First-principles data

LuSb3Se6 in P21/c, (001) surface, slab: large; the study of adsorption in HSE06 (starting from r2SCAN+rVV10's structures); energy of adsorption of CO from the Heyd–Scuseria–Ernzerhof (HSE06) functional: -0.43 eV